r2SCAN predicts that the gallium nitride GaN (P6$_3$mc, no. 186) (wurtzite, uniaxial strain perpendicular to the (11$\bar{2}$0) plane, in-plane lattice parameters fixed) (remark: not checked against measurements) has an ideal strength in uniaxial strain (first peak of the true stress) of 41.0 GPa, an engineering tensile strain at the peak stress of 24 % and a ratio of the ideal strength to the longitudinal modulus of 0.114. r2SCAN gives the lithium niobium oxide LiNbO$_3$ (R3c, no. 161) (LiNbO$_3$-type, uniaxial strain perpendicular to (10$\bar{1}$0), lateral lattice parameters fixed) (remark: not checked against measurements; the functionals may not fail in the same way) an ideal strength in uniaxial strain (first peak of the true stress) of 10.0 GPa, an engineering tensile strain at the peak stress of 7.5 % and a ratio of the ideal strength to the longitudinal modulus of 0.048. PBEsol gives the indium phosphide InP (F$\bar{4}$3m, no. 216) (uniaxial strain ε$_{zz}$, z ⊥ (110), ε$_{xx}$ = ε$_{yy}$ = ε$_{xy}$ = 0) (remark: not checked against measurements) an ideal strength in uniaxial strain (first peak of the true stress) of 13.4 GPa and an engineering tensile strain at the peak stress of 24 %. RPBE predicts that C (Fd$\bar{3}$m, no. 227) (uniaxial strain ε$_{zz}$, z ⊥ (111), ε$_{xx}$ = ε$_{yy}$ = ε$_{xy}$ = 0) (remark: not checked against measurements) has an ideal strength in uniaxial strain (first peak of the true stress) of 79.1 GPa and an engineering tensile strain at the peak stress of 12.8 %.